Calculated properties

DLPNO-CCSD(T)/CBS//B3LYP-D4 plus ωB97M-V/SMD solvation predicts that Si–O bond cleavage in SiH2(OH)–OSiH3 (hydrogen silsesquioxane cluster model) by HF with H3O⁺ in aqueous solution (3 further explicit waters, etchant at 1 mol/L, its parts already together, associative path) (remark: this method missed its lab check; in ωB97M-V/SMD it lies below a neighboring minimum, so is no barrier from that side) has a relative Gibbs energy of TS2 (hydrogen transfer, 25 °C, separated reactants as zero) of 44.9 kJ/mol, a free energy of the H-transfer transition state TS3 relative to the isolated reactants at 25 °C of 48.4 kJ/mol and a G(TS4) − G(separated reactants) for Si-O cleavage at 25 °C of 23.5 kJ/mol.
PBE0-D3(BJ)/SMD//B3LYP-D4 gives the NH3-assisted In-P hydrolysis step in aqueous etching of InP (modeled by the In(OH)2(H2O)-PH2 cluster) (3 further explicit waters, etchant at 1 mol/L, hydrolysis) (remark: this method missed its lab check; in ωB97M-V/SMD it lies below a neighboring minimum, so is no barrier from that side; includes the metal's uptake of water; the metal may hold too few waters) a Gibbs energy of the In–P cleavage transition state (TS2) at 25 °C measured from the reactants at infinite separation of 27.3 kJ/mol.
ωB97M-V/SMD//B3LYP-D4 gives the aqueous cleavage of the Si-O bond of Si(OH)3-OAl(OH)3⁻ (a cluster model of a silicate of Al) by HF with H3O⁺ (3 further explicit waters, etchant at 1 mol/L, its parts already together, associative path) (remark: this method missed its lab check; in ωB97M-V/SMD it lies below a neighboring minimum, so is no barrier from that side; includes the metal's uptake of water; the metal may hold too few waters; forms with a further bridge, which can be much lower, were left out) a Gibbs free energy of TS2 (2 H transfers) relative to the separated reactants at 25 °C of -5.5 kJ/mol and a Gibbs free energy change at 25 °C from the separated reactants to transition state 4 (H-transfer step) of -6.9 kJ/mol.
LC-ωPBE-D3(BJ)/SMD//B3LYP-D4 predicts that HF attack on the germanium model cluster GeHF2-GeH3 with Ge–Ge bond rupture in aqueous solution (3 further explicit waters, etchant at 1 mol/L, associative path) (remark: this method missed its lab check; the vibrations don't confirm a saddle) has a free energy of the Ge–Ge cleavage transition state TS2 at 25 °C relative to the reactants at infinite separation of 176.5 kJ/mol.
r2SCAN-D4/SMD//B3LYP-D4 predicts that the aqueous cleavage of the Si-F bond of Si(OH)3-F by water (helped by F⁻) (3 further explicit waters, etchant at 1 mol/L, associative path) (remark: this method missed its lab check; the vibrations don't confirm a saddle) has a relative Gibbs energy of TS2 (hydrogen transfer, 25 °C, separated reactants as zero) of 28.0 kJ/mol.
r2SCAN-D4/SMD//B3LYP-D4 gives aqueous-phase scission of the hafnium–oxygen bond in Hf(OH)3-OHf(OH)3 (a molecular model for HfO2) by H2SO4 (3 further explicit waters, etchant at 1 mol/L, its parts already together, a path on which the metal first binds the new group) (remark: this method missed its lab check; in ωB97M-V/SMD it lies below a neighboring minimum, so is no barrier from that side; includes the metal's uptake of water; the metal may hold too few waters; forms with a further bridge, which can be much lower, were left out) a relative Gibbs energy of TS2 (hydrogen transfer, 25 °C, separated reactants as zero) of -134.7 kJ/mol.
LC-ωPBE-D3(BJ)/SMD//B3LYP-D4 predicts that aqueous-phase scission of the silicon–oxygen bond in Si(OH)3-OSiH3 (a molecular model for SiO2) by H3PO4 (3 further explicit waters, etchant at 1 mol/L, associative path) (remark: this method missed its lab check; in ωB97M-V/SMD it lies below a neighboring minimum, so is no barrier from that side) has a relative Gibbs energy of TS2 (hydrogen transfer, 25 °C, separated reactants as zero) of 64.6 kJ/mol and a G_rel of the 3rd TS (Si-O bond-breaking step, T = 25 °C, zero at isolated reactants) of 70.4 kJ/mol.
LC-ωPBE-D3(BJ)/SMD//B3LYP-D4 gives the oxidative attack of Br2 on the Ga–P bond of the GaCl2(H2O)–PH2 cluster model of GaP in water (3 further explicit waters, etchant at 1 mol/L, multistep oxidation) (remark: this method missed its lab check; in ωB97M-V/SMD it lies below a neighboring minimum, so is no barrier from that side; includes the metal's uptake of water; the metal may hold too few waters) a Gibbs energy of the Ga–P cleavage transition state (TS2) at 25 °C measured from the reactants at infinite separation of -156.2 kJ/mol.
PBE0-D3(BJ)/SMD//B3LYP-D4 gives the aqueous cleavage of the Si-O bond of SiF2-O in the ring SiF2O(SiH2O)4 (a cluster model of SiO2) by H3PO4 (3 further explicit waters, etchant at 1 mol/L, associative path) (remark: this method missed its lab check; in ωB97M-V/SMD it lies below a neighboring minimum, so is no barrier from that side) a relative Gibbs energy of TS2 (hydrogen transfer, 25 °C, separated reactants as zero) of 37.2 kJ/mol.
ωB97M-V/SMD//B3LYP-D4 gives aqueous-phase scission of the boron–nitrogen bond in B(OH)2-NHSiH3 (a molecular model for SiBN) by the F⁻ ion (3 further explicit waters, etchant at 1 mol/L, associative path) (remark: this method missed its lab check; in ωB97M-V/SMD it lies below a neighboring minimum, so is no barrier from that side) a relative Gibbs energy of TS2 (hydrogen transfer, 25 °C, separated reactants as zero) of 65.8 kJ/mol.
ωB97M-V/C-PCM//B3LYP-D4 predicts that the attack of HF2⁻ in water that breaks the Si-Si dimer bond (SiH-Si) of a nine-atom Si(100) cage capped with H (a silicon cluster model) (3 further explicit waters, etchant at 1 mol/L, associative path) (remark: this method missed its lab check; no saddle was found, so a constrained structure stands in for it) has a free energy of the Si–Si cleavage transition state TS2 at 25 °C relative to the reactants at infinite separation of 69.3 kJ/mol.
r2SCAN-D4/SMD//B3LYP-D4 gives aqueous-phase scission of the germanium–oxygen bond in Ge(OH)3-OGe(OH)3 (a molecular model for GeO2) by HBr (3 further explicit waters, etchant at 1 mol/L, its parts already together, associative path) (remark: this method missed its lab check; in ωB97M-V/SMD it lies below a neighboring minimum, so is no barrier from that side) a relative Gibbs energy of TS2 (hydrogen transfer, 25 °C, separated reactants as zero) of 12.4 kJ/mol.
LC-ωPBE-D3(BJ)/SMD//B3LYP-D4 predicts that the aqueous cleavage of the Si-H bond of Si(SiH3)3-H (a cluster model of silicon) by OH⁻ with N(CH3)4⁺ (3 further explicit waters, etchant at 1 mol/L, its parts already together, associative path) (remark: this method missed its lab check; in ωB97M-V/SMD it lies below a neighboring minimum, so is no barrier from that side) has a Gibbs energy of the Si–H cleavage transition state (TS2) at 25 °C measured from the reactants at infinite separation of 78.7 kJ/mol.
LC-ωPBE-D3(BJ)/SMD//B3LYP-D4 predicts that aqueous-phase scission of the molybdenum–oxygen bond in MoO2(OH)-OMoO2OH (a molecular model for MoO3) by the Cl⁻ ion (3 further explicit waters, etchant at 1 mol/L, a path on which the metal first binds the new group) (remark: this method missed its lab check; the vibrations don't confirm a saddle; includes the metal's uptake of water; the metal may hold too few waters; forms with a further bridge, which can be much lower, were left out) has a Gibbs energy of the Mo–O cleavage transition state (TS2) at 25 °C measured from the reactants at infinite separation of 22.1 kJ/mol.
PBE0-D3(BJ)/SMD//B3LYP-D4 predicts that the aqueous cleavage of the Si-Si bond of SiH2-SiH2 in the ring SiH2(SiH2)4 (a cluster model of amorphous silicon) by HF2⁻ (3 further explicit waters, etchant at 1 mol/L, associative path) (remark: this method missed its lab check; no saddle was found, so a constrained structure stands in for it; in ωB97M-V/SMD it lies below a neighboring minimum, so is no barrier from that side) has a free energy of the Si–Si cleavage transition state TS2 at 25 °C relative to the reactants at infinite separation of 89.5 kJ/mol.
LC-ωPBE-D3(BJ)/SMD//B3LYP-D4 gives Si–O bond cleavage in Si(OSiH3)3-OH (SiO2 cluster model) by HF with H3PO4 in aqueous solution (3 further explicit waters, etchant at 1 mol/L, its parts already together, associative path) (remark: this method missed its lab check; in ωB97M-V/SMD it lies below a neighboring minimum, so is no barrier from that side) a relative Gibbs energy of TS2 (hydrogen transfer, 25 °C, separated reactants as zero) of 38.3 kJ/mol and a free energy of the third transition state (2 hydrogen transfers) relative to the isolated reactants at 25 °C of 36.6 kJ/mol.
LC-ωPBE-D3(BJ)/SMD//B3LYP-D4 gives Si-N bond breaking in silicon nitride (modeled by the cluster Si(OH)3-NH2) by H2O with assistance from 1,2-ethanediamine in aqueous solution (3 further explicit waters, etchant at 1 mol/L, associative path) (remark: this method missed its lab check; in ωB97M-V/SMD it lies below a neighboring minimum, so is no barrier from that side) a relative Gibbs energy of TS2 (hydrogen transfer, 25 °C, separated reactants as zero) of -4.1 kJ/mol.
ωB97M-V/C-PCM//B3LYP-D4 predicts that the aqueous cleavage of the Si-O bond of Si(OSiH3)(OH)2-OSiH3 (a cluster model of SiO2) by HF with acetic acid (3 further explicit waters, etchant at 1 mol/L, its parts already together, associative path) (remark: this method missed its lab check; in ωB97M-V/SMD it lies below a neighboring minimum, so is no barrier from that side) has a relative Gibbs energy of TS2 (hydrogen transfer, 25 °C, separated reactants as zero) of 38.3 kJ/mol and a G_rel of the 3rd TS (Si-O bond-breaking step, T = 25 °C, zero at isolated reactants) of 34.3 kJ/mol.
r2SCAN-D4/SMD//B3LYP-D4 gives the aqueous cleavage of the Si-O bond of Si(CH(CH3)2)(OH)2-OSiH3 (a cluster model of a low-k film or a silane's monolayer) by HF (3 further explicit waters, etchant at 1 mol/L, associative path) (remark: this method missed its lab check; in ωB97M-V/SMD it lies below a neighboring minimum, so is no barrier from that side) a relative Gibbs energy of TS2 (hydrogen transfer, 25 °C, separated reactants as zero) of 48.7 kJ/mol.
PBE0-D3(BJ)/SMD//B3LYP-D4 gives aqueous-phase scission of the molybdenum–oxygen bond in MoO2(OH)-OMoO2OH (a molecular model for MoO3) by HBr (3 further explicit waters, etchant at 1 mol/L, its parts already together, a path on which the metal first binds the new group) (remark: this method missed its lab check; the vibrations don't confirm a saddle; includes the metal's uptake of water; the metal may hold too few waters; forms with a further bridge, which can be much lower, were left out) a Gibbs energy of the Mo–O cleavage transition state (TS2) at 25 °C measured from the reactants at infinite separation of 34.4 kJ/mol.
r2SCAN-D4/SMD//B3LYP-D4 predicts that the aqueous reaction of water with the SiGe model cluster SiH(GeH3)(SiH3)-GeH3 that breaks the Si–Ge bond (3 further explicit waters, in pure water, associative path) (remark: this method missed its lab check; no saddle was found, so a constrained structure stands in for it) has a Gibbs energy of the Si–Ge cleavage transition state (TS2) at 25 °C measured from the reactants at infinite separation of 118.1 kJ/mol.
r2SCAN-D4/SMD//B3LYP-D4 predicts that the aqueous cleavage of the Si-C bond of Si(OH)3-C2H5 (a cluster model of a low-k film, as made or after a plasma) by water (3 further explicit waters, in pure water, dissociative path) (remark: this method missed its lab check; no saddle was found, so a constrained structure stands in for it) has a Gibbs free energy change ΔG on going from the separated reactants to the second TS (Si–O bond formation) at 25 °C of 122.0 kJ/mol.
LC-ωPBE-D3(BJ)/SMD//B3LYP-D4 predicts that the aqueous cleavage of the Si-Si bond of SiH(SiH3)2-SiH3 (a cluster model of silicon) by water (3 further explicit waters, in pure water, direct path with no adduct) (remark: this method missed its lab check; in ωB97M-V/SMD it lies below a neighboring minimum, so is no barrier from that side) has a Gibbs free energy of TS2 (2 H transfers) relative to the separated reactants at 25 °C of 138.9 kJ/mol.
LC-ωPBE-D3(BJ)/SMD//B3LYP-D4 predicts that Si–N bond cleavage by aqueous HF2⁻ in the silicon nitride cluster model Si(NH2)2F-NHSiH3 (6 further explicit waters, etchant at 1 mol/L, associative path) (remark: this method missed its lab check; in ωB97M-V/SMD it lies below a neighboring minimum, so is no barrier from that side) has a Gibbs free energy of TS2 (2 H transfers) relative to the separated reactants at 25 °C of 4.5 kJ/mol.